Calculated properties

Hf2Ni2InSb (I-42d) / r²SCAN / Hf 5d PDOS per atom integrated over occupied states: 3.1 / centre of gravity of the occupied Hf 5d states with respect to the top of the valence band: -2.19 eV / Ni 3d PDOS per atom integrated over occupied states: 8.8 / centre of gravity of the occupied Ni 3d states with respect to the top of the valence band: -2.17 eV / In 5s PDOS per atom integrated over occupied states: 1.2 / centre of gravity of the occupied In 5s states with respect to the top of the valence band: -6.03 eV
orthorhombic W2RuB2 (Pnnm) / r²SCAN / W 5d PDOS per atom integrated over occupied states: 4.9 / occupied W 5d band center relative to the Fermi level: -4.01 eV / Ru 4d PDOS per atom integrated over occupied states: 7.2 / occupied Ru 4d band center relative to the Fermi level: -3.61 eV / B 2p PDOS per atom integrated over occupied states: 2.5 / occupied B 2p band center relative to the Fermi level: -5.74 eV
monoclinic Ba6Ag2AuI3 (C2/m) / r2SCAN+rVV10 / I 5p PDOS per atom integrated over occupied states: 5.8 / occupied I 5p band center relative to the Fermi level: -4.97 eV
huangite CaAl6(SO4)4(OH)12 / r2SCAN+rVV10 / O 2p PDOS per atom integrated over occupied states: 5.0 / centre of gravity of the occupied O 2p states with respect to the top of the valence band: -3.12 eV